According to r2SCAN, C segregated to the Σ3 (111)[1-10] symmetric tilt GB in body-centred cubic W (1.44 solutes per nm² of boundary) (remark: this method missed its lab check) has a min. E_seg, E(most stable segregation site) − E(most stable site in bulk W) of -3.19 eV.